DFT results

AgFe(SO4)2 (space group C2/m) | hybrid DFT (HSE06) | largest magnitude of the magnetisation integrated over one Fe-centred atomic sphere 4.08 Bohr magnetons
KCo4(PO4)3 (space group Pnnm) | hybrid DFT (HSE06) | largest magnitude of the magnetisation integrated over one Co-centred atomic sphere 2.62 Bohr magnetons
NiTe (nickel telluride) (space group P4/nmm) | hybrid DFT (HSE06) | largest magnitude of the magnetisation integrated over one Ni-centred atomic sphere 0.62 Bohr magnetons
CoPt2O6 (cobalt platinum oxide) (space group P-31m) | hybrid DFT (HSE06) | largest magnitude of the magnetisation integrated over one Co-centred atomic sphere 2.80 Bohr magnetons | largest magnitude of the magnetisation integrated over one O-centred atomic sphere 0.27 Bohr magnetons | largest magnitude of the magnetisation integrated over one Pt-centred atomic sphere 0.18 Bohr magnetons
GeVI4 (space group C2/m) | hybrid DFT (HSE06) | largest magnitude of the magnetisation integrated over one V-centred atomic sphere 2.71 Bohr magnetons
Rb2CoMnBr6 (rubidium cobalt manganese bromide) (space group P-1) | hybrid DFT (HSE06) | largest magnitude of the magnetisation integrated over one Mn-centred atomic sphere 4.51 Bohr magnetons | largest magnitude of the magnetisation integrated over one Co-centred atomic sphere 2.65 Bohr magnetons
Ba2AuF6 (barium gold fluoride) (space group Cmce) | hybrid DFT (HSE06) | largest magnitude of the magnetisation integrated over one Au-centred atomic sphere 0.58 Bohr magnetons
CrOF (space group Cmcm) | hybrid DFT (HSE06) | largest magnitude of the magnetisation integrated over one Cr-centred atomic sphere 2.46 Bohr magnetons
Cu2MoO5 (copper molybdenum oxide) (space group C2/m) | hybrid DFT (HSE06) | largest magnitude of the magnetisation integrated over one Cu-centred atomic sphere 0.74 Bohr magnetons | largest magnitude of the magnetisation integrated over one O-centred atomic sphere 0.17 Bohr magnetons
ZnTiW(PO4)3 (space group R3c) | hybrid DFT (HSE06) | largest magnitude of the magnetisation integrated over one W-centred atomic sphere 1.33 Bohr magnetons | largest magnitude of the magnetisation integrated over one Ti-centred atomic sphere 0.13 Bohr magnetons
Mg2Al3TiS8 (magnesium aluminum titanium sulfide) (space group R-3m) | hybrid DFT (HSE06) | largest magnitude of the magnetisation integrated over one Ti-centred atomic sphere 0.80 Bohr magnetons
Mg2NbMoO6 (space group R3) | hybrid DFT (HSE06) | largest magnitude of the magnetisation integrated over one Mo-centred atomic sphere 1.68 Bohr magnetons